Calculated properties

rubidium chlorochromate (RbCrO$_3$Cl) in #14; r2SCAN; shear elastic modulus: 8.2 GPa; Young's modulus: 20.8 GPa; transverse contraction ratio: 0.28; calculated density: 3.00 g/cm3; bulk modulus −V(∂P/∂V): 15.1 GPa; universal elastic anisotropy index: 0.60
yttrium magnesium selenide (Y$_2$MgSe) in #166; r²SCAN+rVV10; bare plasma frequency ω$_{pl}$: 3.21 eV; rms electron group velocity at E$_F$: 4.05 ×10⁵ m/s; product of resistivity and mean free path: 20.1 ×10⁻¹⁶ Ω m²; smallest principal plasma frequency: 3.20 eV; largest intraband plasma frequency: 3.23 eV; ρλ product along the best axis: 19.6 ×10⁻¹⁶ Ω m²
strontium nickel hafnium sulfide (Sr$_2$NiHfS$_5$) in #36; r2SCAN; B$_0$: 52 GPa
LaIClF in R3m; r²SCAN with spin–orbit coupling; SOC-induced valence-band spin splitting: 0.00 meV; spin-orbit-induced spin splitting in the conduction band: 47 meV; spin-splitting coefficient α$_{CB}$: 0.27 eV Å
Sc3Mg12Zr in P4/mmm; r2SCAN; calculated band-gap energy: 0.00 eV
Y3ZnGa3Ge2 in P-62m; r2SCAN; Ga 4p orbital occupancy per atom: 2.3; occupied Ga 4p band centre relative to E$_F$: -3.57 eV; Ge 4s orbital occupancy per atom: 1.3; occupied Ge 4s band centre relative to E$_F$: -8.98 eV; Ge 4p orbital occupancy per atom: 2.9; occupied Ge 4p band centre relative to E$_F$: -3.02 eV
titanium palladium germanide (Ti$_6$PdGe) in #200; r2SCAN; shortest Ti–Ti bond length: 2.48 Å; distance between the nearest titanium and palladium atoms: 2.81 Å; distance between the nearest titanium and germanium atoms: 2.83 Å
thallium yttrium neptunium selenide (Tl$_3$YNp$_2$Se$_6$) in #12; HSE06; calculated smallest direct band-gap energy E$_g$,dir: 2.25 eV
cotunnite-type SnCl2 in Pnma; r²SCAN+rVV10; pressure coefficient of the band gap dE_g/dP: -6.9 meV/GPa; calculated volumetric deformation potential of the energy gap: 0.13 eV; calculated a$_V$ (lowest direct gap): -1.10 eV; bulk modulus −V(∂P/∂V): 19.0 GPa [experimental value: bulk modulus 31 GPa]
C$_{29}$H$_{20}$CoN$_2$O$_3$P in #5; r²SCAN+rVV10 shifted to the HSE06 gap; direct absorption edge (α = 1 μm⁻¹): 4.69 eV; calculated absorption onset relative to the band gap: 0.16 eV; direct absorption edge (α = 10 μm⁻¹): 5.11 eV; direct optical absorption coefficient α at λ = 589 nm: 0.00 per μm; maximum theoretical PV efficiency for a 0.5-micrometer-thick absorber (direct absorption only): 0.0 %
Rh4ZnAl5 in P4/mmm; r2SCAN; real relative permittivity (n² − k²) at 633 nm: -3.1; Im(ε) at 633 nm: 19
MnSc2TiO6 in P21/c; r²SCAN+U; shear elastic modulus: 76.2 GPa; Young's modulus: 190 GPa; transverse contraction ratio: 0.25; calculated density: 4.42 g/cm3; bulk modulus −V(∂P/∂V): 114 GPa; universal elastic anisotropy index: 0.74
Sc$_3$CoRu$_2$Ga$_3$ intermetallic in #189; r2SCAN; bare plasma frequency ω$_{pl}$: 3.41 eV; rms electron group velocity at E$_F$: 3.28 ×10⁵ m/s; product of resistivity and mean free path: 15.8 ×10⁻¹⁶ Ω m²; smallest principal plasma frequency: 2.81 eV; largest intraband plasma frequency: 4.38 eV; ρλ product along the best axis: 9.51 ×10⁻¹⁶ Ω m²
C$_8$H$_8$ClN$_3$S in #2; r²SCAN+rVV10; second-order elastic constant C$_{24}$: 0.5 GPa; second-order elastic constant C$_{25}$: 2.0 GPa; second-order elastic constant C$_{26}$: -2.6 GPa; second-order elastic constant C$_{34}$: -0.4 GPa; second-order elastic constant C$_{35}$: -17.6 GPa; second-order elastic constant C$_{36}$: -1.3 GPa
Si$_2$BP in #122; HSE06; calculated band-gap energy: 0.95 eV
Sr8CuAg2 in Cm; r2SCAN; spontaneous magnetization: 0.017 T; spin polarisation P(E$_F$): 17 %